Computed values

r2SCAN+rVV10 predicts that cubic perovskite-type KMgF3 (110) covered by Ag (111) has an interlayer distance at the interface of 2.39 Å.
r2SCAN+rVV10 predicts that Nb(110) on SrO-ended SrTiO3(001) (cubic perovskite structure) has an interlayer distance at the interface of 2.37 Å.
r2SCAN+rVV10 predicts that orthorhombic perovskite-type YAlO3 (010) covered by TiAl (101) has an interlayer distance at the interface of 1.59 Å.
r2SCAN+rVV10 gives fluorite-type CdF2 (110) covered by Cr (110) an interlayer distance at the interface of 1.39 Å.
r2SCAN+rVV10 predicts that B-type pentoxide-type Nb2O5 (100) covered by Sb (0001) has an interlayer distance at the interface of 2.81 Å.
r2SCAN+rVV10 predicts that ThH2-type Pt2Si (101) covered by Sb (0001) has an interlayer distance at the interface of 2.25 Å.
r2SCAN+rVV10 predicts that La-terminated X1 oxyorthosilicate-type La2SiO5 (010) covered by Pt (001) has an interlayer distance at the interface of 2.13 Å.
r2SCAN+rVV10 gives molybdenum disilicide-type WSi2 (001) covered by Pt3Sn (111) an interlayer distance at the interface of 2.01 Å.
r2SCAN+rVV10 predicts that orthorhombic perovskite-type LaScO3 (001) covered by Cd (0001) has an interlayer distance at the interface of 2.52 Å.
r2SCAN+rVV10 gives Hf-terminated orthorhombic perovskite-type SrHfO3 (101) covered by Cu (001) an interlayer distance at the interface of 2.13 Å.
r2SCAN+rVV10 predicts that K(110) on Na2O(110) (antifluorite structure) has an interlayer distance at the interface of 2.55 Å.
r2SCAN+rVV10 predicts that HfO2 (001) (tetragonal zirconia type) covered by Os (0001) has an interlayer distance at the interface of 1.89 Å.
r2SCAN+rVV10 gives NiAl(110) on Al2O3(01−12) (corundum structure) an interlayer distance at the interface of 1.99 Å.
r2SCAN+rVV10 gives C (110) (diamond type) covered by Pb (001) an interlayer distance at the interface of 2.04 Å.
r2SCAN+rVV10 gives Pd(111) on HfSiO4(101) (zircon structure) an interlayer distance at the interface of 2.28 Å.
r2SCAN+rVV10 predicts that rock salt-type CaO (110) covered by NiAl (110) has an interlayer distance at the interface of 2.29 Å.
r2SCAN+rVV10 gives TiO2 (100) (rutile type) covered by Rh (001) an interlayer distance at the interface of 1.55 Å.
r2SCAN+rVV10 gives scheelite-type SrMoO4 (001) covered by Zn (0001) an interlayer distance at the interface of 2.62 Å.
r2SCAN+rVV10 gives Mo(110) on SnO2(100) (rutile structure) (remark: the interface didn't stay intact) an interlayer distance at the interface of 1.26 Å.
r2SCAN+rVV10 predicts that zabuyelite-type Li2CO3 (001) covered by Pd (111) has an interlayer distance at the interface of 2.60 Å.
r2SCAN+rVV10 gives SiC (10−10) (4H type) covered by Ta (110) an interlayer distance at the interface of 1.64 Å.
r2SCAN+rVV10 predicts that rutile-type SnO2 (110) covered by Pb (111) has an interlayer distance at the interface of 1.86 Å.
r2SCAN+rVV10 gives orthorhombic perovskite-type SrHfO3 (001) covered by Ir (111) an interlayer distance at the interface of 2.02 Å.
r2SCAN+rVV10 gives Pd(001) on Ca-ended CaZrO3(010) (orthorhombic perovskite structure) an interlayer distance at the interface of 2.31 Å.